DFT results

Compound  Space group  Theory  Energy at which optical absorption first reaches 10 per micrometre [eV]  Reflectivity R(λ = 589 nm) [%]  Optical constant n at 589 nm  k (589 nm)  Optical constant n at 193 nm  k (193 nm)  observed
anorpiment (As2S3)  P-1  HSEsol  3.249  21.95  2.763  0.000  2.292  1.909  As2S3 (amorphous): refractive index 2.4 (fiber glass)